According to r2SCAN, Zr₄CuZn [I422, no. 97] has a resistivity times mean free path along worst axis of 18.8 ×10⁻¹⁶ Ω m².
According to r2SCAN, FePd₃ [Pmmn, no. 59] has a resistivity times mean free path along worst axis of 17.8 ×10⁻¹⁶ Ω m² and a spin polarisation of current of 67 %.
According to r2SCAN, BaPt₅Au₇ [Imm2, no. 44] has a resistivity times mean free path along worst axis of 20.1 ×10⁻¹⁶ Ω m².
At the r2SCAN level, Sc3RuCu2 [P4/mmm] shows a resistivity times mean free path along worst axis of 10.8 ×10⁻¹⁶ Ω m².
At the r2SCAN level, RhPt [C2/m, no. 12] shows a resistivity times mean free path along worst axis of 4.84 ×10⁻¹⁶ Ω m².
According to r2SCAN, SrLa₃V₄O₁₆ [P4̄m2, no. 115] has a resistivity times mean free path along worst axis of 95.4 ×10⁻¹⁶ Ω m² and a spin polarisation of current of -99 %.
At the r2SCAN level, Ti₂NbRu [P4/mmm, no. 123] shows a resistivity times mean free path along worst axis of 21.7 ×10⁻¹⁶ Ω m².
At the r2SCAN level, PrNi₁₂B₆ [Cmc2₁, no. 36] shows a resistivity times mean free path along worst axis of 43.4 ×10⁻¹⁶ Ω m².
According to r2SCAN, Ca₅Pd₄Zn [P4/mmm, no. 123] has a resistivity times mean free path along worst axis of 29.3 ×10⁻¹⁶ Ω m².
At the r2SCAN level, Au₅As₃ [Amm2, no. 38] shows a resistivity times mean free path along worst axis of 27.8 ×10⁻¹⁶ Ω m².
According to r2SCAN, Y₂CoNiGa₄ [Amm2, no. 38] has a resistivity times mean free path along worst axis of 31.1 ×10⁻¹⁶ Ω m².
According to r2SCAN, Ti4CrBi2 [I4/mcm] has a resistivity times mean free path along worst axis of 115 ×10⁻¹⁶ Ω m² and a spin polarisation of current of 5 %.
At the r2SCAN level, YB [P4/mmm, no. 123] shows a resistivity times mean free path along worst axis of 53.0 ×10⁻¹⁶ Ω m² and a spin polarisation of current of 4 %.
At the r²SCAN+U level, Mn₄O₇F [P2₁, no. 4] shows a resistivity times mean free path along worst axis of 369 ×10⁻¹⁶ Ω m² and a spin polarisation of current of 100 %.
According to r2SCAN, Y2FeAl8 [P4/mmm] has a resistivity times mean free path along worst axis of 27.6 ×10⁻¹⁶ Ω m².
At the r²SCAN+rVV10 level, NbMoTe₄ [Pm, no. 6] shows a resistivity times mean free path along worst axis of 401 ×10⁻¹⁶ Ω m².
At the r2SCAN level, ScPdAg [Cmcm] shows a resistivity times mean free path along worst axis of 47.2 ×10⁻¹⁶ Ω m².
At the r²SCAN+rVV10 level, BaSrSb₂ [Cm, no. 8] shows a resistivity times mean free path along worst axis of 407 ×10⁻¹⁶ Ω m².
According to r2SCAN, Cu₃NbO₄ [I4̄2m, no. 121] has a resistivity times mean free path along worst axis of 880 ×10⁻¹⁶ Ω m².
According to r2SCAN, Y₃InC₃ [Pmma, no. 51] has a resistivity times mean free path along worst axis of 45.7 ×10⁻¹⁶ Ω m².
At the r2SCAN level, CuAuF₄ [I4/mcm, no. 140] shows a resistivity times mean free path along worst axis of 171 ×10⁻¹⁶ Ω m² and a spin polarisation of current of 100 %.
At the r2SCAN level, La2Pt3InGa4 [P-4m2] shows a resistivity times mean free path along worst axis of 39.6 ×10⁻¹⁶ Ω m².
At the r2SCAN level, Zn₃Al₄ [C2/m, no. 12] shows a resistivity times mean free path along worst axis of 8.24 ×10⁻¹⁶ Ω m².
According to r2SCAN, HfPdSi [Pnma, no. 62] has a resistivity times mean free path along worst axis of 237 ×10⁻¹⁶ Ω m².